Simulation summary

According to r2SCAN ΔSCF on r2SCAN+rVV10 geometries, a surface P atom (bonded to 3 In, and to Al of the adsorbate; 0.1 Å below the adsorbate-free surface's top heavy atom; one of 2 alike) beside the adsorbed product of the step AlMe3 → AlMe2* + Me* on clean InP(110) slab (adsorbate coverage of 0.68 per nm²) (remark: its lab check passed, but had no case like this; the product may have lower forms) has a P 2p3/2 binding energy (referenced to the vacuum level of the adsorbate-free surface, calibrated to one measured line) of 133.29 eV, a ΔE_B(P 2p3/2) relative to the substrate line of -0.03 eV, a ΔBE_initial(P 2p3/2) vs. substrate peak of -0.22 eV and a final-state (screening) contribution to the P 2p3/2 binding energy shift from the substrate line of 0.19 eV.
According to r2SCAN ΔSCF on r2SCAN+rVV10 geometries, a P atom (bonded to 3 H, and to Zn of the surface) of intact adsorbed PH3 on hydroxylated (0001) surface of wurtzite ZnO with 5.6 bridging OH groups per nm² (adsorbate coverage of 0.92 per nm²) (remark: its lab check passed, but had no case like this; the slab has an unscreened polarization field; the slab's own field lowers the top's lines by roughly 0.2 eV against the substrate's; a bond of the surface opens) has a P 2p3/2 binding energy (referenced to the vacuum level of the adsorbate-free surface, calibrated to one measured line) of 135.22 eV.
According to PBEsol ΔSCF on r2SCAN+rVV10 geometries, a P atom (bonded to 3 Co of the surface) of reacted PCl3 (split into P (on Co) and 3 × Cl (on Co)) on clean (0001) surface of cobalt (adsorbate coverage of 1.19 per nm²) (remark: its lab check passed, but had no case like this; other products may be lower) has a P 2p3/2 core-level binding energy relative to E_F (calibrated against one experimental peak) of 128.19 eV.
At the PBEsol ΔSCF on r2SCAN+rVV10 geometries level, a P atom (bonded to 3 H, and to Al of the surface) of intact adsorbed PH3 on bare a-Al2O3 (adsorbate coverage of 0.90 per nm²) (remark: its lab check passed, but had no case like this; one small patch, and a learned potential made the glass) shows a P 2p3/2 binding energy (referenced to the vacuum level of the adsorbate-free surface, calibrated to one measured line) of 137.84 eV.